Simulation summary

- Al5Rh4Ru in No. 123, using the RuCo4Al5 cell parameters: DFT-r2SCAN nearest-neighbor distance averaged over all atoms 2.460 angstrom, mean bond length between the Rh site and its 14 nearest neighbours 2.645 angstrom
- Cu2TaW in No. 187, using the TiTaCu2 cell parameters: DFT-r2SCAN nearest-neighbor distance averaged over all atoms 2.737 angstrom, mean bond length between the W site and its 12 nearest neighbours 2.739 angstrom